DFT results

formula  symmetry  system  functional  remark  defect formation energy [eV]
MgZnO2  P4/mmm, tetragonal  V_O^{0} defect (next to 4 Mg and 2 Zn), 32 atoms per supercell, pure elements as reference  WC  doubtful: it includes the strain energy of another functional's geometry  6.09
willemite-II Si3N4  I-43d  neutral N vacancy, 28-atom cell, Si-rich  GGA-PBE  -  3.42
GeSi2  Cm  neutral Ge vacancy (site 4 of 4), 36-atom cell, Ge-rich  vdW-DF-C09  doubtful: it includes the strain energy of another functional's geometry  3.12
CsMnI3  P63/mmc, hexagonal  V_Mn^{0} defect, 30 atoms per supercell, pure elements as reference  r²SCAN  doubtful: it includes the strain energy of another functional's geometry  3.34